DFT results

oxygen vacancy point defect sitting on the 180° wall between ferroelectric domains, wall plane (100), in the tetragonal phase of PbTiO3, coherently strained on SrTiO3, defect in the +2 charge state at (0.5, 0.5, 0) of the non-polar reference cell, areal defect density on the wall 1/145 Å⁻², flat-wall migration / HSE06 on r²SCAN+rVV10 geometries (remark: not checked against measurements; may not be converged with the cell's length) / energy barrier for moving the defect-free domain wall over the same wall area 0.934 eV
aluminum substituted on the hafnium site at the 180° domain wall on (010) in ferroelectric Pca2_1 HfO2, with the tetragonal pattern reversed and the polar layers in register, which is locally Pbca, at -2% biaxial strain across the polar axis, charge -1, defect at (0, 0, 0) of the non-polar parent's cell, one defect per 52 Å² of wall, wall moving with oxygen crossing the cation plane / r²SCAN on r²SCAN+rVV10 geometries (remark: not checked against measurements) / energy barrier for moving the defect-free domain wall over the same wall area 0.758 eV
strontium substituted on the hafnium site at the 180° domain wall on (010) in ferroelectric Pca2_1 Hf0.5Zr0.5O2, wall preserving the tetragonal pattern and polar-layer registry, alternating cation layers stacked along c, defect of charge -2 at (0, 0, 0) in the nonpolar parent cell, one per 53 Å² of wall, oxygen shifting only within its metal tetrahedron as the wall advances / r²SCAN+rVV10 (remark: not checked against measurements) / energy barrier for moving the defect-free domain wall over the same wall area 0.141 eV
Zn_Ga substitutional defect at the 180° DW on (10-10) in wz-GaN, IDB* (zigzag) domain wall, total defect charge q = -1, one per 99 Å² of wall area, no bowing or kinks during wall motion / PBEsol on r²SCAN+rVV10 geometries (remark: not checked against measurements) / energy barrier for moving the defect-free domain wall over the same wall area 3.305 eV
V_O at the 180° (010) domain wall in orthorhombic Pca2_1 HfO2, defect of charge +2 at the 3-coordinated O site (0.25, 0.75, 0.25) in paraelectric parent coordinates, one per 53 Å² of Pbca-like wall, tetragonal pattern inverted, polar layers unshifted, oxygen traversing the cation plane as the wall advances / LDA on r²SCAN+rVV10 geometries (remark: not checked against measurements) / energy barrier for moving the defect-free domain wall over the same wall area 0.840 eV
substitutional Y on the Hf site at the 90° head-to-tail (011) domain wall of orthorhombic Pca2_1 HfO2, b/c-exchange twin generated by (a,c,b), defect carrying charge -1 at (0, 0, 0) in the high-symmetry nonpolar cell, 1 per 74 Å² of twin wall, each O ion keeps its cation tetrahedron as the wall shifts / r²SCAN+rVV10 (remark: not checked against measurements) / energy barrier for moving the defect-free domain wall over the same wall area 0.069 eV
V_O at the 180° (100) domain wall in orthorhombic Pca2_1 Hf0.5Zr0.5O2, tetragonal distortion in phase across the boundary, polar layers not offset, cation planes alternating along the c axis, net charge 0, defect at nonpolar parent coordinates (0.25, 0.25, 0.25), O site of coordination number 4, 51 Å² of boundary per defect, boundary motion with O confined to its cation tetrahedron / r²SCAN+rVV10 (remark: not checked against measurements; depends on the cell's width) / energy barrier for moving the defect-free domain wall over the same wall area 0.281 eV
polar orthorhombic Pca2₁ Hf0.5Zr0.5O2 with Al on an Hf site paired with a vacant O site at the 180° domain wall on (110), with the tetragonal pattern reversed and the polar layers in register, cations ordered in planes that alternate along c, charge +1, defect at (0, 0, 0) and (0.25, -0.25, -0.25) of the non-polar parent's cell, 3-fold O site, one defect per 74 Å² of wall, wall moving with oxygen crossing the cation plane / r²SCAN on r²SCAN+rVV10 geometries (remark: not checked against measurements; depends on the cell's width) / energy barrier for moving the defect-free domain wall over the same wall area 0.262 eV
Mg_Ga substitutional defect at the 180° DW on (21-30) in wz-GaN, stepped IDB* (a kink each 2½ cells), propagating through movement of those kinks, net defect charge -1, one defect in each 87 Å² of wall / PBEsol on r²SCAN+rVV10 geometries (remark: not checked against measurements) / energy barrier for moving the defect-free domain wall over the same wall area 1.095 eV
polar orthorhombic Pca2₁ ZrO2 with Al on an Zr site paired with a vacant O site at the 180° domain wall on (010), X2^- mode changes sign across the DW, polar layers unshifted (locally Pbca), q = +1, pair at (0, 0, 0) and (-0.25, -0.25, 0.25) in the nonpolar reference cell, O_3c site, 1 pair/54 Å² of DW, DW motion by O shifts across the cation plane / r²SCAN+rVV10 (remark: not checked against measurements) / energy barrier for moving the defect-free domain wall over the same wall area 0.656 eV
Si_Al substitutional defect at the 180° DW on (21-30) in wz-AlN, stepped IDB* (a kink each 2½ cells), propagating through movement of those kinks, net defect charge +1, one defect in each 123 Å² of wall / r²SCAN on r²SCAN+rVV10 geometries (remark: not checked against measurements) / energy barrier for moving the defect-free domain wall over the same wall area 1.519 eV
polar orthorhombic Pca2₁ Hf0.5Zr0.5O2 with Y on an Hf site paired with a vacant O site at the 180° domain wall on (100), charge state +1, 3-fold O site, defect positions (0, 0, 0) and (0.25, -0.25, -0.25) in the cell of the nonpolar parent phase, alternating cation layers along c, tetragonal pattern and polar-layer registry preserved, 1 defect/51 Å² of wall, O atoms stay in their cation tetrahedra as the wall advances / r²SCAN on r²SCAN+rVV10 geometries (remark: not checked against measurements; depends on the cell's width) / energy barrier for moving the defect-free domain wall over the same wall area 0.292 eV